Relaxed structures from a DFT study of interstitial O near the interface of amorphous HfO2 on amorphous InGa3Zn2O8

They can include metastable forms and reference structures, such as a clean host or a free molecule. Learned potentials proposed many of the starting structures, and made any amorphous part.

A periodic cell (Ga60Hf80In20O321Zn40, charge -1, net moment 1 μB), relaxed in HSE06:
521
Lattice="11 11 0 -11 11 0 0 0 25.96" pbc="T T T"
O -4.69 8.349 0.018
O 6.241 8.431 0.011
Ga 0.881 15.84 0.134
Ga 0.885 4.827 0.165
O 0.676 1.322 0.38
O 0.674 12.342 0.409
Ga -9.184 9.343 0.573
Ga 1.808 9.358 0.553
O 4.508 5.757 0.74
O -6.717 10.969 0.7
O 4.297 10.989 0.659
O 4.534 16.718 0.742
O 0.515 8.067 0.84
O -0.71 5.824 0.93
O -7.548 8.434 0.907
O 3.44 8.458 0.904
O -0.715 16.84 0.916
O 0.454 19.118 0.865
Zn -6.211 12.868 1.007
Zn 4.787 12.884 0.99
In -1.219 2.421 1.097
In -1.202 13.456 1.121
O 7.739 9.946 1.287
O -3.264 9.955 1.293
O 1.832 16.504 1.631
O 1.834 5.494 1.658
O -3.796 5.829 1.697
Zn -3.672 11.838 1.695
Zn 7.319 11.832 1.687
O -3.817 16.844 1.704
Zn -3.907 7.945 1.789
Zn 7.076 7.966 1.758
In -1.204 9.796 1.83
In -1.193 20.777 1.811
O -9.918 10.368 1.963
O 1.044 10.357 1.952
Ga -6.494 9.756 2.117
Ga 4.506 9.768 2.08
Ga -9.572 12.275 2.139
O -4.753 13.606 2.146
O 6.235 13.612 2.142
Zn -5.287 15.568 2.072
Zn 5.709 15.567 2.071
Ga 1.424 12.28 2.155
O -7.826 13.016 2.203
O 3.17 13.025 2.192
Ga 0.517 17.757 2.242
Ga 0.519 6.755 2.257
O 0.606 3.003 2.393
In 3.472 6.761 2.44
O -1.973 7.766 2.354
O 0.606 14.021 2.405
In 3.473 17.75 2.44
O -2 18.759 2.358
Ga -2.095 5.597 2.536
O 9.371 11.836 2.464
O -1.634 11.856 2.48
Ga -2.105 16.629 2.536
O -2.072 3.708 2.552
O -2.07 14.738 2.563
Zn 2.629 3.835 2.698
Zn 2.617 14.842 2.694
O -5.776 8.06 2.865
O 5.218 8.076 2.858
O -5.218 11.039 2.981
O 5.785 11.042 2.971
O 1.725 7.834 3.143
O 1.734 18.834 3.123
O 4.231 4.91 3.368
O 4.224 15.912 3.374
O -0.399 5.773 3.538
O -7.639 10.138 3.513
O 3.347 10.163 3.464
O -0.398 16.796 3.535
Zn -3.429 13.871 3.621
Zn 7.563 13.864 3.617
Ga -9.48 9.635 3.738
Ga 1.518 9.642 3.723
Zn -6.949 11.989 3.727
Zn 4.059 12.002 3.708
Ga 0.16 4.047 3.88
Ga 0.146 15.067 3.886
O -0.716 9.63 3.978
O -0.702 20.621 3.961
O -9.825 11.739 4.093
O 1.172 11.745 4.083
O -2.808 6.038 4.298
O -2.8 17.04 4.311
In -1.968 7.954 4.493
Ga -4.258 10.642 4.472
Ga 6.742 10.644 4.465
In -0.921 11.778 4.505
In 10.086 11.767 4.497
In -1.961 18.956 4.497
O 1.893 4.272 4.558
O 1.884 15.281 4.557
Ga -5.582 7.877 4.723
Ga 5.433 7.878 4.709
O -3.922 8.875 4.687
O 7.086 8.881 4.688
O 3.472 6.905 4.882
O -2.988 11.958 4.944
O 8.018 11.957 4.935
O 3.465 17.906 4.899
O -0.747 2.943 5.034
O -0.759 13.955 5.033
Ga 3.451 5.062 5.149
O -4.398 14.567 5.087
O 6.607 14.563 5.09
Ga 3.442 16.062 5.157
O -7.325 12.952 5.291
O 3.679 12.955 5.278
Ga -3.792 5.193 5.551
O 1.602 9.297 5.575
Ga -3.79 16.192 5.553
O 1.589 20.275 5.588
O -5.11 6.437 5.719
O 5.895 6.441 5.713
O -5.154 11.227 5.967
O 5.854 11.232 5.968
In -9.112 12.254 6.026
In 1.895 12.254 6.019
Ga 2.755 8.03 6.123
Zn -5.946 13.918 6.161
Zn 5.055 13.918 6.16
Ga 2.748 19.021 6.151
O 4.564 8.698 6.336
O -1.289 7.9 6.448
O -6.443 8.694 6.356
O -0.215 11.32 6.549
O -1.287 18.897 6.456
O -0.221 0.31 6.562
Zn 0.005 9.313 6.678
Zn 0.004 20.308 6.708
Ga -0.572 3.399 6.801
O 4.059 4.541 6.824
Ga -3.592 12.106 6.762
Ga 7.421 12.11 6.756
Ga -0.574 14.397 6.801
O 4.053 15.536 6.831
Ga -6.283 10.387 7.118
Ga 4.727 10.383 7.115
O 1.022 2.627 7.327
O -0.488 5.144 7.285
O -3.082 5.198 7.276
O 1.031 13.637 7.313
O -0.479 16.143 7.283
O -3.074 16.189 7.275
Zn -5.369 7.22 7.423
Zn 5.648 7.231 7.413
O -8.002 11.001 7.392
O 3.009 11.004 7.383
O -1.947 2.331 7.554
Ga -1.921 6.633 7.621
O -4.717 13.324 7.571
O -1.94 13.327 7.56
O 6.289 13.324 7.569
Ga -1.902 17.615 7.622
O 2.021 7.447 7.699
O 2.018 18.434 7.728
O -2.733 10.757 7.764
O 8.267 10.758 7.773
O -3.635 7.667 8.223
O 7.386 7.651 8.226
Ga -1.126 11.638 8.174
Ga 9.868 11.65 8.181
Zn 0.89 5.918 8.26
Zn 0.895 16.895 8.284
O -5.26 10.437 8.623
O 5.751 10.403 8.622
In -3.34 3.615 8.675
O 0.381 9.815 8.653
In -3.343 14.607 8.669
O 0.394 20.79 8.678
Ga 4.182 4.684 8.758
Ga -3.609 9.433 8.848
Ga 4.18 15.683 8.767
O -6.501 6.663 8.892
O 4.519 6.673 8.879
Ga 7.425 9.416 8.858
Ga -8.823 10.346 8.914
Ga 2.175 10.351 8.9
Zn 1.767 2.655 9.03
Zn 1.74 13.672 9.029
O -0.845 6.91 9.2
Zn -5.615 12.592 9.212
Zn 5.43 12.579 9.196
O -7.261 13.906 9.168
O 3.733 13.905 9.171
O -0.828 17.885 9.217
Ga 2.824 7.411 9.437
O -5.015 15.653 9.546
O 5.982 15.656 9.545
Ga 2.807 18.4 9.477
O 2.346 5.487 9.567
O -7.576 9.184 9.606
O 3.431 9.195 9.591
O 2.323 16.48 9.615
Ga -0.317 8.702 9.998
O -9.088 11.782 9.983
O 1.922 11.797 9.958
O -1.14 11.983 9.996
O 9.852 11.983 10.003
Ga -0.301 19.677 10.026
O -2.103 9.324 10.107
O 8.927 9.301 10.12
O -3.87 13.059 10.073
O 7.146 13.079 10.087
In 6.284 6.648 10.199
In -4.743 6.65 10.213
O -2.163 4.171 10.434
O -2.171 15.166 10.434
O -4.649 8.842 10.479
O 6.399 8.83 10.478
O 1.306 7.85 10.577
O 1.303 18.838 10.644
Ga -1.492 5.882 10.673
Ga -6.192 9.927 10.709
Ga 4.853 9.915 10.665
Ga -1.486 16.869 10.686
O 1.089 3.176 10.75
O -6.275 11.748 10.798
O 4.777 11.738 10.775
O 1.055 14.166 10.753
Ga -2.72 11.956 10.991
Ga 8.275 11.962 11.015
Zn -10.576 11.416 11.104
Zn 0.44 11.466 11.099
O -2.906 6.87 11.158
In 3.259 13.02 11.234
O -2.893 17.861 11.181
In -7.803 13.014 11.308
Ga 1.797 4.852 11.352
Ga 1.771 15.814 11.409
Zn -3.808 14.471 11.538
O -0.036 5.394 11.645
Zn 7.232 14.509 11.573
O 3.459 4.046 11.72
Ga -3.109 8.82 11.651
Ga 7.931 8.809 11.684
O 3.456 15.041 11.728
O -0.072 16.353 11.72
O 0.052 9.603 11.829
O -5.991 6.697 11.879
O 5.031 6.708 11.863
O 0.022 20.583 11.896
In -0.751 3.171 12.05
In -0.781 14.176 12.072
O -3.365 10.696 12.157
O 7.645 10.68 12.163
O 4.539 9.447 12.399
O -6.548 9.454 12.432
Ga 4.662 5.094 12.531
Ga 1.096 8.046 12.476
O -2.678 13.11 12.479
O 8.291 13.103 12.515
Ga 4.65 16.085 12.559
Ga 1.075 19.052 12.551
O -0.112 1.267 12.731
O 2.078 6.349 12.78
O -0.098 12.278 12.766
O 2.696 11.964 12.917
O -4.828 15.147 12.918
O 6.149 15.117 12.944
O 2.059 17.349 12.874
O -8.347 12.031 13.036
Zn -5.393 8.102 13.192
Zn 5.674 8.09 13.176
O 1.108 3.704 13.346
O -3.485 8.279 13.338
O 1.181 14.701 13.342
O -0.458 7.441 13.431
O 7.585 8.252 13.388
Zn -0.633 10.426 13.442
Zn 10.305 10.494 13.469
O -0.452 18.395 13.487
Zn 3.392 10.255 13.605
O -1.499 4.388 13.651
Zn -7.629 10.31 13.681
Hf 0.212 5.535 13.836
O -1.394 15.254 13.827
Hf 0.218 16.512 13.92
O 2.067 8.657 14.02
Hf -3.661 11.743 14.048
Hf 7.257 11.785 14.053
Hf 1.417 12.897 14.129
O 2.037 19.67 14.112
Hf 1.312 1.934 14.249
O 4.302 5.257 14.385
O 4.283 16.262 14.413
Zn -2.14 7.509 14.466
O -5.374 12.941 14.484
O 5.51 12.987 14.63
Zn -2.121 18.428 14.564
Hf 3.173 6.968 14.678
O -2.094 10.626 14.68
O 8.814 10.663 14.695
Hf 3.14 17.958 14.743
O -6.116 7.966 14.984
O 4.937 7.952 14.957
Hf -5.283 14.927 14.965
Hf 5.728 14.985 15.016
O 0.554 10.934 15.065
O -10.515 10.998 15.152
O -0.395 2.425 15.319
O 1.665 5.754 15.277
O -4.884 10.605 15.298
O 6.052 10.608 15.261
O -2.685 13.055 15.339
O 8.092 13.074 15.392
O 1.654 16.671 15.405
O 3.265 10.561 15.522
O -3.687 5.007 15.557
O -7.738 10.629 15.603
O 0.018 13.38 15.595
O 2.824 13.351 15.554
Hf -1.847 3.952 15.662
O -0.845 5.767 15.65
O -8.401 13.401 15.701
O -3.742 15.885 15.71
O -0.903 16.841 15.697
Hf -1.736 14.906 15.86
O -3.025 7.834 16.14
Hf -1.153 11.812 16.075
Hf 9.708 11.852 16.101
Hf 4.554 11.96 16.128
Hf -6.368 12.068 16.124
Hf -9.459 9.547 16.218
Hf 1.541 9.486 16.174
O -3.063 18.715 16.261
Hf -4.823 8.835 16.444
Hf 6.171 8.857 16.422
O 2.712 7.749 16.556
O 2.674 18.708 16.618
O -0.008 8.072 16.659
O -6.053 14.298 16.694
O -0.02 19.082 16.707
Hf 0.705 6.168 17.016
O 5.402 14.891 16.992
Hf 0.693 17.186 17.126
O 0.276 3.949 17.163
Hf 1.819 13.994 17.214
O 0.034 15.085 17.186
O -0.8 10.349 17.449
Hf 2.135 3.103 17.532
O -5.483 7.114 17.508
O 5.497 7.223 17.528
O 10.224 10.381 17.487
O -2.41 4.281 17.601
O -4.991 12.111 17.602
O 5.956 12.194 17.587
Hf -4.073 5.579 17.722
Hf -1.826 8.453 17.726
O -2.424 15.354 17.719
Hf -3.928 16.802 17.665
O 7.56 9.757 17.788
Hf -1.792 19.526 17.774
O -1.489 1.792 17.909
O 2.357 5.18 17.863
O -3.446 9.681 17.86
O 4.976 9.729 17.894
O 2.201 10.058 17.901
O -7.46 12.562 17.914
O -1.486 12.827 17.855
O 3.52 12.887 17.915
O -6.002 9.609 17.98
O -8.856 9.983 18.003
O 2.242 15.821 18.042
Hf -7.285 8.031 18.431
Hf 3.704 8.103 18.417
O 1.059 12.661 18.486
O 1.087 1.719 18.659
O -2.721 6.816 18.656
Hf -5.69 13.76 18.742
Hf -0.875 3.602 18.843
Hf 5.319 13.824 18.777
O -2.676 17.91 18.769
O -0.188 5.761 18.86
O -4.915 15.685 18.913
O 1.719 7.551 19.029
Hf -0.967 14.628 18.983
O -0.224 16.744 18.99
O 1.691 18.463 19.023
O 3.294 3.856 19.242
Hf -4.501 10.915 19.225
Hf 6.48 10.952 19.182
Hf -0.857 11.398 19.202
Hf 10.21 11.404 19.251
Hf 2.736 11.459 19.32
Hf -8.234 11.393 19.396
O 6.144 15.722 19.352
O -0.827 8.409 19.529
O -0.79 19.479 19.551
O 3.943 6.569 19.745
O -3.938 12.998 19.694
O 3.883 17.414 19.674
O 6.971 13.066 19.772
Hf 1.854 5.619 19.871
Hf 1.815 16.584 19.948
O -6.284 11.905 20.033
O 4.695 11.926 19.979
O -7.664 9.366 20.128
O 3.321 9.458 20.093
O -2.546 10.728 20.099
O 8.446 10.779 20.068
O -2.1 4.495 20.208
O 0.82 10.771 20.188
O 0.748 3.918 20.276
O -10.124 10.796 20.315
O 0.785 14.836 20.311
Hf -1.489 6.458 20.405
O -1.03 13.012 20.426
O 4.242 14.426 20.42
O -2.164 15.486 20.364
O -1.067 2.057 20.46
Hf 0.988 8.755 20.525
Hf -1.509 17.464 20.52
Hf 1.018 19.747 20.533
O -5.826 14.331 20.776
O -4.79 9.727 20.95
O 6.191 9.738 20.871
O 2.434 12.567 21.106
O -8.466 12.755 21.097
Hf 4.726 5.359 21.208
Hf 7.676 14.235 21.247
Hf 4.791 16.293 21.152
O 0.447 6.76 21.26
O -2.873 7.65 21.323
Hf -3.64 14.241 21.257
O 0.446 17.777 21.306
O -2.891 18.703 21.35
Hf 0.663 2.285 21.475
Hf 0.623 13.208 21.514
O 2.696 5.549 21.726
Hf 4.421 9.048 21.843
Hf -2.837 9.595 21.8
Hf 8.144 9.651 21.78
O 2.706 16.575 21.759
O -4.314 4.877 21.939
Hf -6.548 9.007 21.886
O -0.673 9.431 21.949
O -4.334 16.051 21.917
O -0.697 20.445 21.945
O -5.654 7.143 22.006
Hf 4.28 12.986 21.974
O 5.29 7.176 22.067
O 2.33 8.405 22.125
Hf -6.667 12.945 22.084
O 2.342 19.416 22.164
O -1.831 5.663 22.462
O 4.302 10.953 22.526
O 6.282 13.123 22.485
O -6.715 10.919 22.567
O -4.687 13.001 22.639
O -1.829 16.786 22.584
O -2.262 2.769 22.913
Hf -3.724 6.644 22.926
O -2.348 13.834 22.858
O -6.787 14.942 22.937
O 4.292 14.939 22.883
Hf -3.756 17.738 22.981
O 0.529 3.433 23.099
Hf 1.658 6.744 23.053
O 0.526 14.413 23.102
Hf 1.676 17.758 23.085
O 0.518 0.911 23.203
O 0.462 11.901 23.235
O 7.112 8.79 23.42
O -3.813 8.686 23.456
O -2.287 10.702 23.501
O 8.709 10.751 23.479
Hf -0.292 21.147 23.732
Hf -1.284 4.315 23.821
Hf -0.294 10.118 23.752
Hf -1.288 15.274 23.765
O 0.397 8.181 23.985
O -6.684 8.88 24.034
O 4.251 8.919 24.011
O 3.203 12.692 24.008
O 0.391 19.207 23.986
O -7.764 12.665 24.085
O 3.118 6.333 24.394
Hf 7.14 13.202 24.392
O 3.134 17.325 24.422
O 0.334 5.761 24.49
O -5.183 5.932 24.462
O 5.806 5.963 24.485
Hf -3.838 13.228 24.479
O 0.324 16.779 24.487
Hf -7.035 10.808 24.605
Hf 3.966 10.851 24.557
Hf 1.322 2.148 24.66
O -2.517 6.649 24.72
O 6.116 11.313 24.711
Hf 1.311 13.14 24.673
Hf 4.165 4.478 24.804
O -4.869 11.288 24.795
Hf 4.172 15.451 24.755
O -2.617 17.858 24.81
O -2.942 3.954 24.984
O -9.035 10.272 24.978
O 1.935 10.315 24.968
O -2.916 15.01 24.995
Hf -3.475 9.886 25.123
Hf 7.528 9.925 25.115
Hf 4.624 7.456 25.348
Hf -0.776 7.327 25.384
Hf -6.339 7.412 25.371
O -5.534 14.022 25.444
O 5.454 13.995 25.399
O 2.352 14.802 25.448
Hf -0.792 18.35 25.369
O -0.296 3.467 25.513
O 2.354 3.802 25.477
O -1.362 9.387 25.506
O -0.302 14.472 25.494
O -1.357 20.441 25.485
Zn -3.737 5.492 25.788
Zn -3.727 16.539 25.792
O 8.247 12.335 25.895
O -2.704 12.363 25.924
